First-principles data

compound & symmetry & case & expt. & functional & remark & calculated band-gap energy [eV] \\
\hline
ZnInPO & Pmc2₁, #26 & - & - & DFT-HSE06 & doubtful & 0.43 \\
TaWS₃Se & Pm, #6 & two-dimensional crystal, 3 layers & - & HSE06+D3(BJ) & - & 0.00 \\
CdAt₂ & C2/m, #12 & - & - & DFT (LDA) & - & 1.24 \\
AuAsO₄ & I-4, #82 & - & - & DFT-HSE06 & - & 3.75 \\
RbAgC₂ & P4/mmm, #123 & - & - & MS-PBEl & - & 2.89 \\
CaLa2Zn & Immm & (010) surface, 10.8 Å film & - & DFT-HSE06 & - & 0.00 \\
MgZn₂N₂(11-20) slab & P-3m1, #164 & 9.9 Å film & - & TM & - & 0.41 \\
SrSiF & C2/m & - & - & DFT-HSE06 & - & 0.89 \\
In₄Al₂P₃SbAs₂ & R3, #146 & - & - & DFT-HSE06 & - & 0.94 \\
Ti₄C₃Bi(11-20) slab & R-3m, #166 & 7.9 Å film & - & HSE12 & - & 0.00 \\
Ti₃MnCr₄ & Im-3m, #229 & - & - & DFT-PBEsol & - & 0.00 \\
Ti2RuNiBi2 & I-42d & - & - & DFT (LDA) & - & 0.34 \\
La2Fe3 & P-3m1 & (10-10) surface, 10.5 Å film & - & HISS & - & 0.00 \\
LaRu₂Sb₂ & I4/mmm, #139 & - & - & PBEsol+DMFT & - & 0.00 \\
Hf3ZrFe4 & P4/mmm & (110) surface, 6.6 Å film & - & DFT-PBEsol & - & 0.00 \\
FeCoPt₂(100) slab & I4/mmm, #139 & 3.8 Å film & - & DFT-HSE06 & - & 0.00 \\
AgInTiS₃ & Cmcm, #63 & - & - & r2SCAN+D3(BJ)-ATM & doubtful: the gap is so narrow that the bands may be crossed or inverted & 0.04 \\
WCoNi₂Si₅(11-20) slab & P3m1, #156 & 5.6 Å film & - & DFT-r2SCAN & - & 0.00 \\
BaFe₂Si₂(101) slab & I4/mmm, #139 & 7.6 Å film & - & HISS & - & 0.00 \\
NiSi2 & Fm-3m & (311) surface, 14.6 Å film & - & DFT-HSE06 & - & 0.00 \\
CaMnRuSi₂(100) slab & I-4m2, #119 & 7.9 Å film & - & HISS & - & 0.00 \\
Pd₅Zn₄Al(110) slab & P4/mmm, #123 & 4.4 Å film & - & HSE12s & - & 0.00 \\
EuTiO₃Cl & - & (100)-oriented film, about 9 Å thick & - & DFT-HSE06 & doubtful & 2.83 \\
Rb4AlIn3Bi4H4 & P3m1 & - & - & DFT-HSE06 & - & 0.55 \\
Pd₆Cu₅Ge & - & (010)-oriented film, about 13 Å thick (on the ordered crystal's own axes), with Pt for the outermost Cu & - & DFT (LDA) & - & 0.00 \\
Cs₂Cd₂SPo₂(010) slab & C2/m, #12 & 7.1 Å film & - & r2SCAN+rVV10 & - & 1.74 \\
TaRh & P4/mmm & (101) surface, 13.7 Å film & bulk TaRh (phase not stated): band gap 0 eV (a metal, no gap) & DFT-PBEsol & - & 0.00 \\
Y₆CoCu₅ & Immm, #71 & - & - & DFT-PBEsol & - & 0.00 \\
AuCuAl₂Te₄ & C2, #5 & - & - & DFT-HSE06 & - & 1.73 \\
Sc2GeSe & R-3m & (10-10) surface, 4.4 Å film & - & DFT (LDA) & - & 0.00 \\
RbTlI₂(10-10) slab & R-3m, #166 & 8.7 Å film & - & DFT-HSE06 & - & 3.19 \\
Cd₆S₅Se & Cm, #8 & - & - & HSE06@PBE & - & 1.84 \\